Computed values

## near-interfacial V_O (F added) in HfO2/Si(001), 2.7 Å into the amorphous HfO2 from interface 1, the upper (001) face of Si against HfO2
HSE06 results
remark: one site in one model; a nearby site is lower; a lower state of another sort isn't counted; a lower structure may be missing; not checked against measurements
fluorine binding energy relative to the interstitial 6.0 Å inside amorphous HfO2, with the Fermi level at the silicon valence band maximum (positive if bound): 1.63 eV
F dissociation energy to an interstitial site 6.0 Å into a-HfO2, EF at the silicon midgap (positive if bound): 1.63 eV
E_bind(F) referenced to F interstitial 6.0 Å deep in a-HfO2, EF = EC of Si, positive for binding: 1.63 eV

## Fe_5/RuAl(110) (clean surface), lowest form found, unreacted with the surface
GGA-PBEsol results
remark: the same calculation in r2SCAN+rVV10 missed its lab check; its magnetic state differs between methods
binding energy per atom relative to isolated adatoms (positive = bound): 0.23 eV
binding energy of one atom to the rest of the adsorbed cluster, relative to an isolated adatom (positive if bound): 0.49 eV
E_form per atom (vs. bulk metal): 0.68 eV
per-atom atomisation energy of the adsorbed cluster into gas-phase atoms, leaving the clean slab: 4.98 eV
energy to split into supported clusters of 3 and 2 atoms: 0.92 eV

## ferroelectric o-phase (Pca21) Hf0.5Zr0.5O2 (001) layer between two grounded O-terminated IrO2 (100) contacts, 8 cation planes thick, ordered alloy, rutile IrO2 strained to fit the film, abrupt single-domain model, polarization counted from cubic fluorite, with 1/2 O added and 1/2 H added for each outermost cation at its top interface
RPBE on r2SCAN+rVV10 geometries results
remark: not checked against measurements
energy per unit area for upward polarization relative to downward: -0.74 J/m^2

## interstitial H near the interface of SiO2 on Si0.5Ge0.5(001) strained to Si, 8.6 Å into the Si0.5Ge0.5 from interface 1, bonded to 1 Ge + 1 Si at charge +1, bonded to 1 Si at charge -1
HSE06 results
remark: one site in one model; this method missed its lab check
Fermi-contact term A_iso for Ge-73, atom of highest spin density, q = 0: -68.8 MHz

## hydroxylated α-cristobalite SiO2(101) with 4.9 single silanols per nm², reaction O-H* + VOCl3 → O-VCl3(OH)* (addition across a double bond), 1.63 nm² cell
r2SCAN+rVV10 results
new H-O bond length in the product: 1.03 angstrom
new V-O bond length in the product: 1.73 angstrom

## reaction Al(acac)I* → Al(acac)* + I* on Al/Cu-terminated η2-CuAl(001) (axes b < c < a), acac: acetylacetonate
harmonic transition-state theory on r2SCAN+rVV10//rev-vdW-DF2 results
remark: the same calculation in rev-vdW-DF2 missed its lab check on barriers
lg(k_fwd/s⁻¹) at 200 °C: 6.4
lg(k_fwd/s⁻¹) at 300 °C: 7.4
lg(k_fwd/s⁻¹) at 400 °C: 8.2
log10 of the reverse rate constant in s⁻¹ at 300 °C, per site at unit coverages: 12.1

## elementary step SiHCl3* → SiHCl2* + Cl* on the Si termination of TaSi2(10-12) at 17.7 nm⁻² Ta precoverage, 1.53 nm² cell
RPBE//rev-vdW-DF2 results
remark: an adsorbed state may be short-lived; it may split as it lands; the layer has a lower arrangement that the search missed; the saddle is mainly another motion than the bond's breaking; further bonds break past the saddle
forward activation barrier from the adsorbed reactant: 0.17 eV

## otherwise bare GaSb(110), reaction C(CH3)3* → H* + CH2C(CH3)2(g) (β-hydride elimination; the group's β H atom goes to a surface Sb atom that is bonded to its site) at two bonded surface atoms (Ga-C(CH3)3 and bare Sb), 1.58 nm² cell
transition-state theory on r2SCAN+rVV10 results
remark: not checked against measurements; a lower path may exist
log10[k(400 °C)/s⁻¹], starting from the first state of the path: 0.5
log10[k(550 °C)/s⁻¹], starting from the first state of the path: 2.9
log10[k(700 °C)/s⁻¹], starting from the first state of the path: 4.5

## monoclinic ZrO2, C–Ga complex (C_{O}–Ga_{Zr}), charge 0, spin 1/2, on the O site with 3 Zr at a mean 2.09 Å, about C1 symmetry, nucleus: O with 4 Zr at 2.13 to 2.36 Å, 2.81 Å from the atom with the most spin
DD-PBE0 on HSE06 geometries results
remark: this charge is never the stable one
isotropic hyperfine parameter a for ¹⁷O: -9.26 MHz
axial component of the ¹⁷O hyperfine tensor, (A∥ − A_iso)/2: -2.59 MHz
¹⁷O CQ: -1.10 MHz
site spin magnetisation (Voronoi-cell integration): 0.018 electrons

## W_Mg-doped MgZnO2 (Pmc2_1, 3.12% of Mg sites, 6.6×10^20 cm^-3), ordered alloy, periodic array of neutral dopants, at the undoped r2SCAN lattice, site symmetry m, no spin-orbit coupling
LAK on r2SCAN geometries results
remark: the same calculation in HSE06 missed its lab check; another form is close in energy, and other methods may prefer it
calculated ΔEg on doping (host-like band edges): 0.093 eV

## indium-doped zinc blende Zn0.67Mg0.33O, 8.33% of cation sites, with vacancy compensation on 4.17% of cation sites, stress-free, one quasi-random Zn26Mg16In4O48 cell
r2SCAN+rVV10 results
ECN(O): 3.8
average bond distance of O to its bonded neighbors: 1.974 angstrom

## aqueous conversion of [WO2(C2HO4)(C2O4)(OH)]²⁻ (octahedral, singlet, ligand bound by 3 carboxyl O, protonated at carboxyl O) to [WO2(C2O4)2]²⁻ (octahedral, singlet, ligand bound by 4 carboxyl O), balanced by liquid water; ligand, in any protonation state: oxalate
ωB97M-V/SMD//B3LYP-D4 with 12 explicit outer waters and a learned potential's vibrations results
remark: not checked against measurements; unsure by about 10 kJ/mol
standard ΔG at 25 °C: 11.0 kJ mol⁻¹

## AlN(10-10) with 1 ML NH2 atop surface Al and 1 ML H atop surface N (one per site), band of the symmetric N-H stretch of weakly hydrogen-bonded NH2 bonded to Al (2 modes per cell) at the reacting site after the step N-H* + N-Hf(NH2)3* → (N)2Hf(NH2)2* + NH3 (earlier: HfCl4 binds at N-H and loses Cl as HCl, then NH3 replaces the grafted group's Cl with NH2, releasing HCl (three times)), 0.9 nm² cell
GGA-PBEsol results
remark: not checked against measurements; the product may have lower forms
infrared intensity per cell for polarization perpendicular to the surface: 0.0 km/mol

## GaN (F-43m), cleavage fracture on (110) planes
r²SCAN results
remark: this method missed its lab check; leaves out plastic flow and lattice trapping
mode I critical stress intensity factor from the Griffith criterion, minimized over crack-front directions: 1.05 MPa m^0.5
highest mode-I Griffith critical stress intensity KG among all crack-front directions: 1.16 MPa m^0.5

## low-density amorphous InGaZnO4 (5.24 g/cm³), O atom (bonded to 1 In and 2 Ga; 3.05 Å from the defect) at an O vacancy with one H 2.5 Å away (charge -1; as H on metal; the missing O was bonded to 2 In and 2 Zn; the metals nearest to the vacant site are In at 1.7 Å, Zn at 1.8 Å, In at 2.1 Å, Zn at 2.3 Å and Ga at 3.4 Å)
LAK on r2SCAN geometries results
remark: such values missed their lab check; a learned potential made the glass; it may ionize in a larger cell; metals trap two of the electrons, and in HSE06 such forms are almost never as stable as charge +1
¹⁷O quadrupolar coupling constant C_Q: 4.56 MHz

## In-Ga-Zn oxide (amorphous, 1:3:6 metal atomic ratio), Ga atom (bonded to 4 O; 3.59 Å from the defect) at interstitial H (charge -1; as H on metal; nearest metals Zn at 1.7 Å, Ga at 1.9 Å, Zn at 2.1 Å, Ga at 2.4 Å and Zn at 2.9 Å)
r²SCAN results
remark: not checked against measurements; a learned potential made the glass; usually not the lowest form at this charge; without the cell's charged background, about 0.2 eV higher per unit of positive charge; with the core hole its sign may differ
Ga 1s binding energy shift without final-state effects, relative to the Ga average in the defect-free film: 0.31 eV
ΔEB(Ga 1s, initial state) with respect to the same site in the defect-free cell: -0.01 eV

## amorphous In-Ga oxide (In:Ga = 1:2), O atom (bonded to 2 In and 1 Ga at 1.82 to 2.24 Å), defect-free, quenched sample 3
HSE06 on r2SCAN geometries results
remark: such values missed their lab check; a learned potential made the glass
¹⁷O quadrupolar coupling constant C_Q: 5.66 MHz

## monoclinic (P21/c) HfO2 with Ba on 6.25% of the cation sites and compensating vacancies on 3.12% of the O sites, clamped to the polar phase's (111) plane at -2% biaxial strain, in its own lowest orientation, one quasi-random Hf30Ba2O62 cell
r2SCAN+rVV10 results
remark: not checked against measurements; the monoclinic phase is strongly distorted
minimum pseudocubic lattice parameter: 5.060 angstrom
bpc (apc ≤ bpc ≤ cpc): 5.169 angstrom
longest pseudocubic lattice constant: 5.328 angstrom

## amorphous oxide of Ga and Zn in the atomic ratio 1:5, H atom (of a hydroxyl; nearest O at 0.980 and 1.84 Å; its O has Zn at 2.01 Å (which has 4 O), Zn at 2.03 Å (3 O), Zn at 2.06 Å (4 O)) at interstitial H (charge -1; as a hydroxyl; nearest metals Zn at 2.4 Å, Zn at 2.5 Å, Zn at 2.5 Å, Zn at 2.6 Å and Ga at 2.8 Å)
LAK on r2SCAN geometries results
remark: such values missed their lab check, which had only other elements; a learned potential made the glass; metals trap two of the electrons, and in HSE06 such forms are almost never as stable as charge +1; includes a lasting rearrangement of the glass
²H quadrupole coupling constant C_Q: 0.245 MHz
electric-field-gradient (EFG) asymmetry η: 0.01

## H-Si(100) surface (2×1, 1 H on each dimer atom), etch step (*Si)2(*SiH)Si• + SF6(g) → (*Si)2(*SiH)SiF + SF5(g) (the dangling bond taking F from SF6), 1.18 nm² cell
r2SCAN+rVV10 results
remark: its k-points omit Γ, so the gap may be too wide
highest occupied level of the slab relative to the vacuum level before reaction: -5.10 eV
LUMO level of the slab before the etch step (E_vac = 0): -3.97 eV
vacuum-referenced energy of the slab's highest occupied state after reaction and desorption of any volatile product: -5.44 eV

## reaction of SiHI(CH3)2 with HI to form SiHI2CH3 and CH4 in the gas phase
PBE0-D3(BJ)//ωB97X-D3(BJ) results
remark: the same calculation in ωB97M-V missed its lab check on activation energies
enthalpy barrier at 298 K with respect to the free reactants on the singlet potential energy surface: 134.0 kJ mol⁻¹

## alpha-Al2O3 (R-3c), Nb on Al's site, charge 0, spin 1, about C3 symmetry, nucleus: Al with 6 O at 1.84 to 2.00 Å, 3.49 Å from the atom with the most spin, mean of 3 alike
HSE06 results
²⁷Al nuclear quadrupole coupling constant (NQCC): -4.99 MHz
EFG asymmetry (Vxx − Vyy)/Vzz: 0.39
site spin magnetisation (Voronoi-cell integration): 0.004 electrons
Ns↑ − Ns↓ in the atom's PAW sphere: 0.002 electrons
atomic p spin population ρp (PAW sphere): 0.002 electrons
Nd↑ − Nd↓ in the atom's PAW sphere: 0.001 electrons

## clean β-Si3N4(10-10) slab, C atom (in C3H9Si; bonded to 3 H and Si; C-Si 1.88 Å) of reacted SiMe3Cl (split into C3H9Si (on N) and Cl (on Si)), coverage 0.76 per nm²
r2SCAN on r2SCAN+rVV10 geometries results
remark: other products may be lower
Bader effective charge of carbon in the ground state: -0.67 e
net Bader charge of the core-ionized carbon atom, core-hole charge included: -1.39 e
gain in QTAIM electron population of the adsorbate due to the core hole (exaggerates the charge transfer): 0.11

## anatase TiO2 (I41/amd), Co on Ti's site, net spin 4 μB at charge -1 and 3 μB at charge -2
DD-r2SCAN results
double acceptor level (-/2-) above Ev: 2.52 eV
double acceptor level (-/2-) below Ec: 1.45 eV